Computed values

At the r²SCAN on HSE06 geometries level, S at the O position in hexagonal GeO2 (charge +1, spin 1/2, about C1 symmetry, nucleus: O with 2 Ge at 1.74 to 1.75 Å, 2.94 Å from the atom with the most spin) (remark: a lower, rearranged state exists) shows a nuclear quadrupole coupling constant of ¹⁷O of -7.30 MHz and a Voronoi spin population of the atom of 0.028 electrons.

At the r²SCAN+rVV10 level, the ligand transfer F* + CCl4 → Cl* + CFCl3, which hands Cl to a top Zr atom (originally bonded to 6 F) on (-111) crystal plane of beta-phase ZrF4, as a surface (1.80 nm² surface cell) shows a zero-point correction to the adsorption energy before reaction of 0.02 eV and a ΔE_ZPE for the reaction, from isolated reactants to isolated products of 0.02 eV.